| Formula | Symmetry | System | Functional | Remark | Incompressibility [GPa] |
|---|---|---|---|---|---|
| TiPt2Al | P4/mmm, no. 123 | - | PET-OMat-S (machine-learned potential) | - | 178 |
| RbHg2AlTe4 | I222, no. 23 | - | PBEsol | - | 16 |
| Ca6Fe2O | Fm-3m, no. 225 | - | PBEsol | - | 34 |
| CaZn | Pnma, no. 62 | - | LDA | - | 37 |
| SnAs4Se7 | P-3m1, no. 164 | - | rev-vdW-DF2 | - | 44 |
| ThRhAs | F-43m, no. 216 | lattice parameters set to ThRhSb values | PBEsol | - | 85 |
| ordered Ba0.75Ca0.25Se | P4/mmm, no. 123 | - | PET-OMat-S (machine-learned potential) | - | 37 |
| ThSi2-type BaGe2 | - | - | r2SCAN | - | 44 |
| Co4P6N12S | I-43m, no. 217 | - | PET-OMat-S (machine-learned potential) | not the ground state | 131 |
| PbZn4S3Se2 | C2/m | - | PET-OMAD-S (machine-learned potential) | - | 56 |
| MnNi5 | P-62m, no. 189 | - | r2SCAN | - | 192 |
| Mg2NiAg | Fm-3m, no. 225 | - | HSE12s | - | 75 |
| MnRhPd6 | Fmmm, no. 69 | - | MACE-MPA-0 (machine-learned potential) | - | 150 |
| Li4MnVAs3O12 | P1, no. 1 | - | SOGGA | - | 75 |
| RbTaCl6 | C2/m, no. 12 | - | PBEsol | doubtful: it relaxed to a cell whose proportions differ from the given one's by over 8% | 11 |
| Sr2PdCd | P4/mmm | - | PET-MAD-S 1.6 (machine-learned potential) | - | 36 |